Simulation summary

At the r²SCAN on r²SCAN+rVV10 geometries level, a surface O atom (bonded to H and 3 Al; donating an H bond to O; 0.1 Å below the adsorbate-free surface's top heavy atom) beside reacted HCOOH (split into CHO2 (on Al) and H (on O)) on pristine α-Al<sub>2</sub>O<sub>3</sub>(0001) (coverage 0.73 per nm²) (remark: other products may be lower) shows a net Bader charge of the oxygen atom in the ground state of -1.60 e and a Q<sub>Bader</sub> of O (final state, incl. core-hole charge) of -0.95 e.
At the r²SCAN on r²SCAN+rVV10 geometries level, an O atom (in C6H17HfN2O2; bonded to H, O and Hf; donating an H bond to O) of the adsorbed product of the step O-Hf(NEtMe)3* + H2O2 → O-Hf(NEtMe)2(OOH)* + HNEtMe (earlier: Hf(NEtMe)4 binds at O-H and loses NEtMe as HNEtMe) on low-cristobalite SiO<sub>2</sub> (101) facet terminated by single silanols at 4.9/nm² (coverage 0.61 per nm²) (remark: the product may have lower forms; less sure, as electrons probably drifted into a level that the hole pulls down) shows a Q<sub>Bader</sub> of O (final state, incl. core-hole charge) of -0.69 e and an adsorbate Bader electron gain in the core-hole state (overstates charge transfer) of 0.14.
According to DFT (r2SCAN), Se substituting for O in m-HfO<sub>2</sub> (charge +2, on the O site with 3 Hf at 2.04 to 2.14 Å) has a Q_O (Bader, single atom at r = 2.3 Å from the defect centre) of -1.16 e, a mean QTAIM charge q(Hf) of 2 atoms 2.4 Å from the centre of the defect of 2.54 e, a Q_O (Bader, single atom at r = 2.5 Å from the defect centre) of -1.26 e, a Q_O (Bader, single atom at r = 2.7 Å from the defect centre) of -1.37 e, a Q_Hf (Bader, single atom at r = 2.8 Å from the defect centre) of 2.62 e and a mean QTAIM charge q(O) of 2 atoms 2.8 Å from the centre of the defect of -1.33 e.